First-principles data

formula	system	functional	remark	change in work function on coating [eV]
bare NiAl(110)	ordered monolayer of the phosphonic acid C4H11O3P (R-PO(OH)2 → RPO3H* + ½ H2, R = butyl), 3.46 molecules per nm², 2 per cell	optB88-vdW on rev-vdW-DF2 geometries	this kind of calculation missed its lab check; such changes were mostly too negative; noisy by about 0.05 eV	-1.71